First-principles data

Formula & Space group & Theory & E_form [eV/atom] \\
\hline
Tb2V2Hg & P2/m & DFT (PBE) & 0.08 \\